interstitial O in amorphous InGaZnO4 of low density (5.53 g/cm³), at a site where it rests at charge 0 as a peroxide ion, with O bonded to Zn at 1.96 Å, In at 2.13 Å, and O bonded to In at 2.18 Å, In at 2.24 Å, In at 2.33 Å; HSE06 (remark: a learned potential made the glass; not checked against measurements, and a related check on crystals missed; a single hole may be bound too weakly; one site in one model; includes a lasting rearrangement of the glass); transition level below conduction band (0/-1) -0.03 eV; transition level below conduction band (-1/-2) 1.45 eV; transition level above valence band (0/-1) 2.60 eV; transition level above valence band (-1/-2) 1.12 eV